Computed values

As measured, ZnSiO3 (phase not stated) has a formation enthalpy of -294.6 kcal/mol (298 K).
Q: What does GGA-PBEsol give for ZnSiO3 (C2/m)?
A: The formation energy from the elements is -2.2 eV per atom.

Task: estimate the r²SCAN result for a B_Si center in MgHfSi2O7 (C2) (1-in-6 replacement).
Answer: total spin magnetic moment of the cell 1 μ_B and largest atomic spin magnetic moment 0.444 μ_B

Task: estimate the optB86b-vdW result for the (010) surface plane of Zr2CSi (Pmc21) (15.1 Å thick film).
Answer: work function φ 4.1 eV

Q: What does GGA-PBEsol give for the (001) surface plane of CaBi2 (Cmcm) (11.3 Å thick film)?
A: The avg. NN distance r_NN is 3.201 Å, the distance between the top and bottom atomic planes of the slab is 9.228 Å and the separation of the closest pair of atoms is 3.019 Å.